Computed values

crystal  space group  method  remark  ΔE_mix vs. Pm-3m PdCu and Pm-3m HgCu [meV atom⁻¹]
Hg2PdCu3  P-3m1  vdW-DF-cx  doubtful: it includes the strain energy of another functional's geometry  -38.54